Q: What does G0W0@ωB97X-D3(BJ)//ωB97X-D3(BJ) give for gaseous SnO2 (name: tin dioxide)?
A: The vertical ionization energy from occupied level 1 (counted from the HOMO, degenerate levels as one) is 11.0 eV.

Q: What does G0W0@ωB97X-D3(BJ)//ωB97X-D3(BJ) give for gaseous Ru(allyl)I(CO)2 (name: (allyl)dicarbonyliodoruthenium) (remark: not checked against measurements)?
A: The vertical ionization energy from occupied level 1 (counted from the HOMO, degenerate levels as one) is 8.0 eV, the vertical ionization energy from occupied level 2 (counted from the HOMO, degenerate levels as one) is 8.5 eV, the vertical ionization energy from occupied level 3 (counted from the HOMO, degenerate levels as one) is 9.2 eV, the vertical ionization energy from occupied level 4 (counted from the HOMO, degenerate levels as one) is 10.1 eV, the vertical ionization energy from occupied level 5 (counted from the HOMO, degenerate levels as one) is 10.5 eV and the vertical ionization energy from occupied level 6 (counted from the HOMO, degenerate levels as one) is 10.7 eV.

Q: What does G0W0@ωB97X-D3(BJ)//ωB97X-D3(BJ) give for gaseous VEt3(OH) (name: triethyl(hydroxo)vanadium) (remark: not checked against measurements)?
A: The vertical ionization energy from occupied level 1 (counted from the HOMO, degenerate levels as one) is 7.7 eV, the vertical ionization energy from occupied level 2 (counted from the HOMO, degenerate levels as one) is 9.2 eV, the vertical ionization energy from occupied level 3 (counted from the HOMO, degenerate levels as one) is 9.4 eV, the vertical ionization energy from occupied level 4 (counted from the HOMO, degenerate levels as one) is 9.4 eV, the vertical ionization energy from occupied level 5 (counted from the HOMO, degenerate levels as one) is 9.4 eV and the vertical ionization energy from occupied level 6 (counted from the HOMO, degenerate levels as one) is 11.7 eV.

Task: estimate the G0W0@ωB97X-D3(BJ)//ωB97X-D3(BJ) result for gaseous ReO2Cl3 (name: trichlorodioxorhenium) (remark: not checked against measurements).
Answer: vertical ionization energy from occupied level 1 (counted from the HOMO, degenerate levels as one) 11.1 eV, vertical ionization energy from occupied level 2 (counted from the HOMO, degenerate levels as one) 12.0 eV, vertical ionization energy from occupied level 3 (counted from the HOMO, degenerate levels as one) 12.1 eV, vertical ionization energy from occupied level 4 (counted from the HOMO, degenerate levels as one) 12.1 eV, vertical ionization energy from occupied level 5 (counted from the HOMO, degenerate levels as one) 12.5 eV and vertical ionization energy from occupied level 6 (counted from the HOMO, degenerate levels as one) 12.8 eV

Task: estimate the G0W0@ωB97X-D3(BJ)//ωB97X-D3(BJ) result for gaseous Re(NMe2) (name: (dimethylamido)rhenium) (remark: not checked against measurements).
Answer: vertical ionization energy from occupied level 1 (counted from the HOMO, degenerate levels as one) 6.4 eV, vertical ionization energy from occupied level 2 (counted from the HOMO, degenerate levels as one) 7.0 eV, vertical ionization energy from occupied level 3 (counted from the HOMO, degenerate levels as one) 8.4 eV, vertical ionization energy from occupied level 4 (counted from the HOMO, degenerate levels as one) 8.9 eV, vertical ionization energy from occupied level 5 (counted from the HOMO, degenerate levels as one) 9.0 eV and vertical ionization energy from occupied level 6 (counted from the HOMO, degenerate levels as one) 10.5 eV

Task: estimate the G0W0@ωB97X-D3(BJ)//ωB97X-D3(BJ) result for gaseous Te(NH2)(NHtBu) (name: amido(tert-butylamido)tellurium).
Answer: vertical ionization energy from occupied level 1 (counted from the HOMO, degenerate levels as one) 7.9 eV

Q: What does G0W0@ωB97X-D3(BJ)//ωB97X-D3(BJ) give for gaseous WO2H2 (name: dihydridodioxotungsten) (remark: not checked against measurements)?
A: The vertical ionization energy from occupied level 1 (counted from the HOMO, degenerate levels as one) is 12.0 eV, the vertical ionization energy from occupied level 2 (counted from the HOMO, degenerate levels as one) is 12.2 eV, the vertical ionization energy from occupied level 3 (counted from the HOMO, degenerate levels as one) is 13.5 eV, the vertical ionization energy from occupied level 4 (counted from the HOMO, degenerate levels as one) is 13.8 eV, the vertical ionization energy from occupied level 5 (counted from the HOMO, degenerate levels as one) is 14.0 eV and the vertical ionization energy from occupied level 6 (counted from the HOMO, degenerate levels as one) is 14.1 eV.

Task: estimate the G0W0@ωB97X-D3(BJ)//ωB97X-D3(BJ) result for gaseous SnH2(NCMe) (name: (acetonitrile)dihydridotin).
Answer: vertical ionization energy from occupied level 1 (counted from the HOMO, degenerate levels as one) 7.5 eV